First-principles data

- trigonal AgLaOS (P3m1, #156): DFT (PBE) a-axis lattice constant 4.196 angstrom, lattice parameter c 5.864 angstrom, ρ 5.475 g/cc, nearest-neighbor distance averaged over all atoms 2.423 angstrom, shortest O–neighbor distance in the first coordination shell 2.423 angstrom, maximum distance from O to its first-shell neighbors 2.423 angstrom; vs lab value: AgLaOS (P4/nmm): density 6.3 g/cm³ (directly measured, not from X-ray cell, measured density)
- CuPt-ordered In0.5Ga0.5Sb, (11-20) in-plane biaxial strain of -2%: WC calculated Eg 0.00 eV; vs lab value: unstrained In0.5Ga0.5Sb (alloy, F-43m): band gap 0.34 eV
- RuPdNiSi6 (P3m1): revPBE electronic DOS in a window of about ±0.2 eV centered on the Fermi energy 0.244 states/eV per atom
- orthorhombic CGeSi4 (Imm2, #44), uniaxially strained by +2% along [001]: PW91 calculated Eg 0.00 eV
- trigonal F6KMnNa (P321, #150): PBE+U E_form -2.88 eV per atom
- tetragonal ordered In0.75Ga0.25Se (I-42m, #121): PET-MAD-S 1.6 (machine-learned potential) E_form -0.57 eV per atom
- monoclinic ordered W0.25Mo0.75 (C2/m, #12), (010) in-plane biaxial strain of -1.5%: PET-OMat-S (machine-learned potential) strain-induced change in total energy 10.18 meV/atom, mean in-plane stress (negative in compression) -7.035 GPa
- tetragonal HfSSi (P4/nmm, #129): r2SCAN+rVV10 (remark: without LO-TO splitting) highest phonon wavenumber at q = 0 (without LO–TO splitting) 367 cm-1